{"compound": "the reaction HCOOH* → COOH* + H* on Rh(111) precovered with 2.5 Me-amd per nm²", "system": "1.57 nm² cell, Me-amd: N,N'-dimethylacetamidinate", "method": "harmonic transition-state theory on optB88-vdW//rev-vdW-DF2", "remark": "the same calculation in rev-vdW-DF2 missed its lab check on clean surfaces' barriers; the barrier may be too high, as the path starts above the reactants' lowest state; any barrier to entering the layer is left out", "log₁₀ of the reaction probability per gas-surface collision at 300 °C, without blocking by the layer": -0.1}
{"compound": "bond scission in CH₃OH* to give CH₃* and OH* on Mo(110) with a pre-existing C₆H₆ adlayer of density 1.7 nm⁻²", "system": "lateral cell area: 1.75 nm²", "method": "harmonic transition-state theory on r2SCAN+rVV10//rev-vdW-DF2", "remark": "the same calculation in rev-vdW-DF2 missed its lab check on clean surfaces' barriers; the program warned about an electronic state; any barrier to entering the layer is left out", "log₁₀ of the reaction probability per gas-surface collision at 300 °C, without blocking by the layer": -2.9}
{"compound": "reaction RuCp2* → Ru(cyclo[CCHCHCHCH])(Cp)* + H* on Ru(0001) precovered with 7.5 CO per nm²", "system": "lateral cell area: 1.59 nm²", "method": "harmonic transition-state theory on rev-vdW-DF2", "remark": "this method missed its lab check on clean surfaces' barriers; any barrier to entering the layer is left out; may be too fast, as any rise to the separated fragments isn't counted", "log₁₀ of the reaction probability per gas-surface collision at 300 °C, without blocking by the layer": 0.0}
{"compound": "IrCl(CO)₃* → Ir(CO)₃* + Cl* on Ir(111) precovered with 5.8 NH/nm²", "system": "lateral cell area: 1.03 nm²", "method": "harmonic transition-state theory on rev-vdW-DF2", "remark": "this method missed its lab check on clean surfaces' barriers; the saddle has no imaginary mode on a rigid slab; may be too fast, as any rise to the separated fragments isn't counted", "log₁₀ of the reaction probability per gas-surface collision at 300 °C, without blocking by the layer": 0.0}